Simulation summary

According to r²SCAN+rVV10, a Ga atom (bonded to 3 Cl, and to Si of the surface) of intact adsorbed GaCl3 on bare NiSi(010), in the setting Pnma, whose b is the shortest axis (coverage 0.89 per nm²) (remark: the thin slab distorts; the surface is metastable, as it has a lower form; partly dissociated, with a bond stretched by over 18%; at best metastable, as a reacted form is lower) has a shortest Ga–Cl bond of 2.14 angstrom, a longest Ga–Cl bond of 2.49 angstrom, a distance from adsorbate Ga to the bonded surface Si atom of 2.40 angstrom and a z coordinate relative to the highest non-hydrogen atom of the slab without adsorbate of 2.2 angstrom.

According to rev-vdW-DF2, the reaction 2 MoF5(g) + 10/3 (CH3)3CNH2(g) → Mo2N(s) + 10/3 CH3C(CH2)CH3(g) + 7/6 N2(g) + 10 HF(g) (remark: this method missed its lab check, putting depositions too far uphill) has an electronic energy of reaction of 5.23 eV, a thermodynamic driving force as ΔG of reaction at 200 °C, each gas at 1 bar of -1.44 eV, a thermodynamic driving force as ΔG of reaction at 300 °C, each gas at 1 bar of -2.68 eV and a thermodynamic driving force as ΔG of reaction at 400 °C, each gas at 1 bar of -3.93 eV.

At the HSE06 on r²SCAN geometries level, an O atom (bonded to 1 In and 2 Zn at 1.87 to 2.05 Å) in amorphous In-Zn oxide (In:Zn = 2:1) (defect-free, quenched sample 6) (remark: such values missed their lab check; a learned potential made the glass) shows a ¹⁷O quadrupole coupling constant (C_Q) of -4.87 MHz.

According to r²SCAN+rVV10, a surface Ti atom (bonded to 5 O, and to O of the adsorbate; 1.5 Å below the adsorbate-free surface's top heavy atom) beside intact adsorbed BuPO3H2 on (001)-oriented anatase TiO2 after surface hydroxylation (4.7 × 10¹⁴ terminal OH groups/cm²) (coverage = 0.78/nm2) (remark: the real surface's full reconstruction is left out) has a shortest Ti–O bond of 1.87 angstrom, a longest Ti–O bond of 2.08 angstrom and a Ti–O bond length to the adsorbate of 1.93 angstrom.

At the r²SCAN on HSE06 geometries level, the point defect Os(Al) in α-Al2O3 (space group R-3c) (charge +2, spin 3/2, about C3 symmetry, nucleus: Al with 6 O at 1.84 to 1.96 Å, 3.33 Å from the atom with the most spin, mean of 3 alike) (remark: the isotropic part lacks core polarization) shows an isotropic ²⁷Al HFCC of 3.70 MHz and a ²⁷Al dipolar hyperfine coupling b (A_∥ = a_iso + 2b) of 0.86 MHz.

At the r²SCAN+rVV10 level, a surface O atom (bonded to 4 Zn; 1.7 Å below the adsorbate-free surface's top heavy atom) beside reacted B2H6 (rearranged) on fluorinated wurtzite ZnO(10-10), with 11.9 F per nm² (coverage 0.75 per nm²) (remark: the surface is metastable, as it has a lower form; other products may be lower) shows a shortest O–Zn bond of 1.90 angstrom and a longest O–Zn bond of 2.02 angstrom.

According to ωB97X-D3(BJ), the reactant complex of the gas-phase protolysis ScCp2Cl + N2H4 → Sc(NH2NH)CpCl + CpH (S = 0) has a scandium–carbon distance for the bond that the reaction cleaves of 2.46 angstrom, a MBO of the Sc–C bond that breaks in the reaction of 1.76, a hydrogen–nitrogen distance for the bond that the reaction cleaves of 1.02 angstrom, a MBO of the H–N bond that breaks in the reaction of 0.94, a Sc–N separation for the bond created by the reaction of 2.34 angstrom and a Sc-N MBO (bond formed on reaction) of 0.46.

According to r2SCAN, an O atom (bonded to 3 In and 1 Zn; to 3 In without the defect; 3.10 Å from the defect) at interstitial H (charge -1; as a hydroxyl; nearest metals Zn at 2.5 Å, Zn at 2.6 Å, In at 2.8 Å, Ga at 3.0 Å and In at 3.2 Å) in amorphous 2:1:3 indium-gallium-zinc oxide (remark: not checked against measurements; a learned potential made the glass; it may ionize in a larger cell; metals trap two of the electrons, and in HSE06 such forms are almost never as stable as charge +1; includes a lasting rearrangement of the glass; without the cell's charged background, about 0.2 eV higher per unit of positive charge; with the core hole its sign may differ) has an initial-state O 1s binding energy relative to the average for oxygen in the defect-free film of -0.20 eV and an initial-state O 1s core-level binding energy shift relative to the same atom in the defect-free structure of 0.12 eV.